{"compound": "baddeleyite-type hafnium(IV) oxide", "system": "complex of a N substitutional on O and a N substitutional on O, ground-state structure at each charge state q", "method": "HSE", "remark": "the spin is unsure; the supercell may bias an open shell's anisotropy; not checked against measurements", "lowest eigenvalue of the elastic dipole tensor in charge state +2, with the Fermi level at the VBM (positive for lattice expansion) [eV]": 1.7, "median eigenvalue of Pij for q = +2 and EF = Ev (positive = lattice expansion) [eV]": 6.1, "highest principal component of the elastic dipole tensor, P_max (charge state +2, Fermi level at the valence band maximum, positive for expansion of the host) [eV]": 11.6}
{"compound": "4H-carborundum", "space_group": "No. 186", "system": "complex of a Ga substitutional on Si and a Sc substitutional on Si, ground-state structure at each charge state q", "method": "HSE", "remark": "the spin is unsure; not checked against measurements", "algebraically smallest eigenvalue of Pij, the elastic dipole tensor, in the 0 charge state (positive if the crystal expands) [eV]": 12.5, "P2 (q = 0), elastic dipole tensor eigenvalue with P1 ≤ P2 ≤ P3 (positive for expansion) [eV]": 22.0, "maximum eigenvalue of the elastic dipole tensor Pij for q = 0 (positive = expansive) [eV]": 22.1}
{"compound": "cubic boron nitride", "system": "complex of a C substitutional on B and a S substitutional on N, ground-state structure at each charge state q", "method": "DD-r2SCAN", "remark": "the pair may not be bound; not checked against measurements", "lowest eigenvalue of the elastic dipole tensor in charge state +2, with the Fermi level at the VBM (positive for lattice expansion) [eV]": 21.2, "median eigenvalue of Pij for q = +2 and EF = Ev (positive = lattice expansion) [eV]": 21.5, "highest principal component of the elastic dipole tensor, P_max (charge state +2, Fermi level at the valence band maximum, positive for expansion of the host) [eV]": 21.5}
{"compound": "hafnium zirconate (HfZrO₄)", "space_group": "No. 7", "system": "complex of a Sc substitutional on Hf and a W substitutional on Hf, ordered alloy, lowest-energy configuration for each charge state", "method": "r²SCAN", "remark": "the supercell may bias an open shell's anisotropy; not checked against measurements", "lowest eigenvalue of the elastic dipole tensor in charge state -1, with the Fermi level at the VBM (positive for lattice expansion) [eV]": -4.6, "median eigenvalue of Pij for q = -1 and EF = Ev (positive = lattice expansion) [eV]": -1.0, "highest principal component of the elastic dipole tensor, P_max (charge state -1, Fermi level at the valence band maximum, positive for expansion of the host) [eV]": -0.1}
{"compound": "C", "space_group": "Fd-3m", "system": "Al on C's site next to Si on C's site, in its lowest form at each charge", "method": "DD-r2SCAN", "remark": "the pair may not be bound", "algebraically smallest eigenvalue of Pij, the elastic dipole tensor, in the 0 charge state (positive if the crystal expands) [eV]": 29.7, "P2 (q = 0), elastic dipole tensor eigenvalue with P1 ≤ P2 ≤ P3 (positive for expansion) [eV]": 63.0, "maximum eigenvalue of the elastic dipole tensor Pij for q = 0 (positive = expansive) [eV]": 63.0}
{"compound": "cubic yttrium sesquioxide", "system": "complex of an Al substitutional on Y and a N substitutional on O, ground-state structure at each charge state q", "method": "HSE", "remark": "the supercell may bias an open shell's anisotropy; not checked against measurements", "lowest eigenvalue of the elastic dipole tensor in charge state +2, with the Fermi level at the VBM (positive for lattice expansion) [eV]": -10.6, "median eigenvalue of Pij for q = +2 and EF = Ev (positive = lattice expansion) [eV]": -2.5, "highest principal component of the elastic dipole tensor, P_max (charge state +2, Fermi level at the valence band maximum, positive for expansion of the host) [eV]": 3.8}
{"compound": "alpha-quartz SiO2", "space_group": "P3221", "system": "Mg on Si's site next to interstitial Li, in its lowest form at each charge", "method": "DD-r2SCAN", "remark": "the supercell may bias an open shell's anisotropy; not checked against measurements", "algebraically smallest eigenvalue of Pij, the elastic dipole tensor, in the 0 charge state (positive if the crystal expands) [eV]": 0.2, "P2 (q = 0), elastic dipole tensor eigenvalue with P1 ≤ P2 ≤ P3 (positive for expansion) [eV]": 4.7, "maximum eigenvalue of the elastic dipole tensor Pij for q = 0 (positive = expansive) [eV]": 10.6}
{"compound": "ZB indium monophosphide", "system": "complex of a Be substitutional on In and a P vacancy, ground-state structure at each charge state q", "method": "r²SCAN", "lowest eigenvalue of the elastic dipole tensor in charge state +2, with the Fermi level at the VBM (positive for lattice expansion) [eV]": 0.3, "median eigenvalue of Pij for q = +2 and EF = Ev (positive = lattice expansion) [eV]": 0.3, "highest principal component of the elastic dipole tensor, P_max (charge state +2, Fermi level at the valence band maximum, positive for expansion of the host) [eV]": 4.2}
{"compound": "sapphire (aluminum(III) oxide)", "system": "complex of a Cl substitutional on O and a Zn substitutional on Al, ground-state structure at each charge state q", "method": "r²SCAN", "remark": "not checked against measurements", "algebraically smallest eigenvalue of Pij, the elastic dipole tensor, in the 0 charge state (positive if the crystal expands) [eV]": 17.9, "P2 (q = 0), elastic dipole tensor eigenvalue with P1 ≤ P2 ≤ P3 (positive for expansion) [eV]": 25.3, "maximum eigenvalue of the elastic dipole tensor Pij for q = 0 (positive = expansive) [eV]": 33.6}
{"compound": "α-gallium mononitride", "system": "complex of a P substitutional on N and interstitial Ga, ground-state structure at each charge state q", "method": "r²SCAN", "remark": "not checked against measurements", "lowest eigenvalue of the elastic dipole tensor in charge state +1, with the Fermi level at the VBM (positive for lattice expansion) [eV]": 29.0, "median eigenvalue of Pij for q = +1 and EF = Ev (positive = lattice expansion) [eV]": 38.5, "highest principal component of the elastic dipole tensor, P_max (charge state +1, Fermi level at the valence band maximum, positive for expansion of the host) [eV]": 53.7}
{"compound": "2H-aluminium nitride", "system": "complex of a Ca substitutional on Al and a N vacancy, ground-state structure at each charge state q", "method": "DD-r2SCAN", "remark": "not checked against measurements", "lowest eigenvalue of the elastic dipole tensor in charge state +2, with the Fermi level at the VBM (positive for lattice expansion) [eV]": 13.7, "median eigenvalue of Pij for q = +2 and EF = Ev (positive = lattice expansion) [eV]": 14.0, "highest principal component of the elastic dipole tensor, P_max (charge state +2, Fermi level at the valence band maximum, positive for expansion of the host) [eV]": 24.1}
{"compound": "cubic aluminium arsenide", "system": "complex of a Be substitutional on Al and a Be substitutional on Al, ground-state structure at each charge state q", "method": "r²SCAN", "remark": "not checked against measurements", "lowest eigenvalue of the elastic dipole tensor in charge state -1, with the Fermi level at the VBM (positive for lattice expansion) [eV]": -13.8, "median eigenvalue of Pij for q = -1 and EF = Ev (positive = lattice expansion) [eV]": -8.1, "highest principal component of the elastic dipole tensor, P_max (charge state -1, Fermi level at the valence band maximum, positive for expansion of the host) [eV]": -7.4}
{"compound": "magnesium monoxide (MgO)", "space_group": "No. 225", "system": "complex of a Li substitutional on Mg and a Sc substitutional on Mg, ground-state structure at each charge state q", "method": "DD-r2SCAN", "remark": "the supercell may bias an open shell's anisotropy; not checked against measurements", "lowest eigenvalue of the elastic dipole tensor in charge state +1, with the Fermi level at the VBM (positive for lattice expansion) [eV]": 5.0, "median eigenvalue of Pij for q = +1 and EF = Ev (positive = lattice expansion) [eV]": 5.8, "highest principal component of the elastic dipole tensor, P_max (charge state +1, Fermi level at the valence band maximum, positive for expansion of the host) [eV]": 6.9}
{"compound": "HfSiO4", "space_group": "I41/amd", "system": "Al on Si's site next to Al on Si's site, in its lowest form at each charge", "method": "HSE", "remark": "the pair may not be bound; not checked against measurements", "lowest eigenvalue of the elastic dipole tensor in charge state -2, with the Fermi level at the VBM (positive for lattice expansion) [eV]": 12.3, "median eigenvalue of Pij for q = -2 and EF = Ev (positive = lattice expansion) [eV]": 12.4, "highest principal component of the elastic dipole tensor, P_max (charge state -2, Fermi level at the valence band maximum, positive for expansion of the host) [eV]": 27.4}
{"compound": "monoclinic gallium sesquioxide", "system": "complex of a Sn substitutional on Ga and a Zn substitutional on Ga, ground-state structure at each charge state q", "method": "DD-r2SCAN", "remark": "the pair may not be bound; the supercell may bias an open shell's anisotropy; not checked against measurements", "lowest eigenvalue of the elastic dipole tensor in charge state +2, with the Fermi level at the VBM (positive for lattice expansion) [eV]": 13.4, "median eigenvalue of Pij for q = +2 and EF = Ev (positive = lattice expansion) [eV]": 15.0, "highest principal component of the elastic dipole tensor, P_max (charge state +2, Fermi level at the valence band maximum, positive for expansion of the host) [eV]": 15.7}
{"compound": "argutite (germanium(IV) oxide)", "system": "complex of a Ga substitutional on Ge and a Si substitutional on Ge, ground-state structure at each charge state q", "method": "DD-r2SCAN", "remark": "the supercell may bias an open shell's anisotropy; not checked against measurements", "algebraically smallest eigenvalue of Pij, the elastic dipole tensor, in the 0 charge state (positive if the crystal expands) [eV]": -3.6, "P2 (q = 0), elastic dipole tensor eigenvalue with P1 ≤ P2 ≤ P3 (positive for expansion) [eV]": -1.7, "maximum eigenvalue of the elastic dipole tensor Pij for q = 0 (positive = expansive) [eV]": 2.6}
{"compound": "α-elemental tantalum", "system": "Nb–vacancy pair, in the lowest-energy configuration along its migration path", "method": "RPBE", "remark": "a rival form or path lies close; the same calculation in PBEsol missed its lab check", "lowest principal elastic dipole moment (positive sign: defect expands the lattice) [eV]": -10.1, "middle principal value of the elastic dipole tensor Pij (positive = expands the crystal) [eV]": -9.4, "P1 (elastic dipole principal values ordered P1 ≥ P2 ≥ P3, positive for dilatation of the crystal) [eV]": -9.4}
{"compound": "zinc-blende gallium monophosphide", "space_group": "No. 216", "system": "C in an interstitial position, in the lowest-energy configuration along its migration path", "method": "HSE", "remark": "not checked against measurements", "lowest eigenvalue of the elastic dipole tensor in charge state +2, with the Fermi level at the VBM (positive for lattice expansion) [eV]": -1.2, "median eigenvalue of Pij for q = +2 and EF = Ev (positive = lattice expansion) [eV]": 8.4, "highest principal component of the elastic dipole tensor, P_max (charge state +2, Fermi level at the valence band maximum, positive for expansion of the host) [eV]": 18.3}
{"compound": "diamond cubic elemental silicon", "space_group": "No. 227", "system": "complex of a substitutional Au atom and H in an interstitial position, ground-state structure at each charge state q", "method": "r²SCAN", "lowest eigenvalue of the elastic dipole tensor in charge state +1, with the Fermi level at the VBM (positive for lattice expansion) [eV]": -3.7, "median eigenvalue of Pij for q = +1 and EF = Ev (positive = lattice expansion) [eV]": 3.9, "highest principal component of the elastic dipole tensor, P_max (charge state +1, Fermi level at the valence band maximum, positive for expansion of the host) [eV]": 11.5}
{"compound": "β-Si3N4", "space_group": "P63/m", "system": "B on Si's site next to Mg on Si's site, in its lowest form at each charge", "method": "r²SCAN", "remark": "the supercell may bias an open shell's anisotropy; not checked against measurements", "algebraically smallest eigenvalue of Pij, the elastic dipole tensor, in the 0 charge state (positive if the crystal expands) [eV]": -10.5, "P2 (q = 0), elastic dipole tensor eigenvalue with P1 ≤ P2 ≤ P3 (positive for expansion) [eV]": 11.9, "maximum eigenvalue of the elastic dipole tensor Pij for q = 0 (positive = expansive) [eV]": 19.8}
{"compound": "monoclinic zirconium(IV) oxide", "space_group": "No. 14", "system": "complex of a Nb substitutional on Zr and a Si substitutional on Zr, ground-state structure at each charge state q", "method": "r²SCAN", "remark": "not checked against measurements", "lowest eigenvalue of the elastic dipole tensor in charge state +1, with the Fermi level at the VBM (positive for lattice expansion) [eV]": -20.8, "median eigenvalue of Pij for q = +1 and EF = Ev (positive = lattice expansion) [eV]": -3.5, "highest principal component of the elastic dipole tensor, P_max (charge state +1, Fermi level at the valence band maximum, positive for expansion of the host) [eV]": -0.5}
{"compound": "Si2N2O", "space_group": "Cmc21", "system": "B on Si's site next to a vacancy of O, in its lowest form at each charge", "method": "DD-r2SCAN", "remark": "not checked against measurements", "lowest eigenvalue of the elastic dipole tensor in charge state -1, with the Fermi level at the VBM (positive for lattice expansion) [eV]": -5.9, "median eigenvalue of Pij for q = -1 and EF = Ev (positive = lattice expansion) [eV]": -4.5, "highest principal component of the elastic dipole tensor, P_max (charge state -1, Fermi level at the valence band maximum, positive for expansion of the host) [eV]": 3.4}
{"compound": "cubic zinc monosulfide", "system": "complex of a Na substitutional on Zn and a S vacancy, ground-state structure at each charge state q", "method": "r²SCAN", "remark": "not checked against measurements", "lowest eigenvalue of the elastic dipole tensor in charge state +1, with the Fermi level at the VBM (positive for lattice expansion) [eV]": 7.2, "median eigenvalue of Pij for q = +1 and EF = Ev (positive = lattice expansion) [eV]": 9.6, "highest principal component of the elastic dipole tensor, P_max (charge state +1, Fermi level at the valence band maximum, positive for expansion of the host) [eV]": 9.6}
{"compound": "rutile tin(IV) oxide", "system": "complex of a Ga substitutional on Sn and a Nb substitutional on Sn, ground-state structure at each charge state q", "method": "r²SCAN", "remark": "not checked against measurements", "algebraically smallest eigenvalue of Pij, the elastic dipole tensor, in the 0 charge state (positive if the crystal expands) [eV]": -11.8, "P2 (q = 0), elastic dipole tensor eigenvalue with P1 ≤ P2 ≤ P3 (positive for expansion) [eV]": -10.2, "maximum eigenvalue of the elastic dipole tensor Pij for q = 0 (positive = expansive) [eV]": -5.0}